First-principles data

## Ta4N5 [I4/m], dissolved Mn, rich limits set by the pure elements or spontaneous vacancies, ignoring other compounds
PBEsol on r²SCAN geometries results
remark: not checked against measurements
equilibrium Ea for interstitial diffusion from the ground-state site, Ta-rich: 5.42 eV
equilibrium Ea for interstitial diffusion from the ground-state site, N-rich: 6.65 eV

## hexagonal titanium [P6_3/mmc], dissolved Fe
RPBE on r²SCAN geometries results
remark: the same calculation in r2SCAN missed its lab check
equilibrium interstitial diffusion activation energy Q, measured from its lowest-energy site: 0.87 eV

## trigonal ditungsten carbide [P-31m], dissolved Re, rich limits from the elemental reference phases or the onset of spontaneous vacancy formation, neglecting secondary compound phases
PBEsol on r²SCAN geometries results
remark: not checked against measurements
equilibrium Ea for interstitial diffusion from the ground-state site, W-rich: 6.29 eV
equilibrium Ea for interstitial diffusion from the ground-state site, C-rich: 6.39 eV

## trigonal tantalum hemicarbide [P-3m1], dissolved Sn, rich limits from the elemental reference phases or the onset of spontaneous vacancy formation, neglecting secondary compound phases
RPBE on r²SCAN geometries results
remark: not checked against measurements
equilibrium Ea for interstitial diffusion from the ground-state site, Ta-rich: 8.20 eV
equilibrium Ea for interstitial diffusion from the ground-state site, C-rich: 9.19 eV